With PET-MAD-S 1.6 (machine-learned potential), we obtain for a neutral In-on-Y antisite in Y2Zn2In in P4/mbm (30-atom cell, from the pure elements) a defect formation energy of 1.04 eV.